{"compound": "Ru diffusion along the coincidence interface of Rh(111) with Al-terminated α-Al2O3(0001)", "system": "matched at 3:1 surface cells, rotated by 30°, Al2O3 strained by -2.2% and -2.2%", "method": "RPBE", "remark": "the same calculation in r2SCAN missed its lab check; an idealized interface; not relaxed in its magnetic state; the cell's two interfaces act on each other across the thin layer", "migration barrier of the Ru_Rh–V_Rh complex in the [-101] direction [eV]": 2.01, "migration barrier of the Ru_Rh–V_Rh complex in the [1-21] direction [eV]": 2.01}